First-principles data

DFT-PBEsol predicts that the (010) facet of YbTaO4 (ytterbium tantalate) (No. 13) (slab thickness = 5.3 Å) (remark: 4f levels left out) has an EA of 3.16 eV.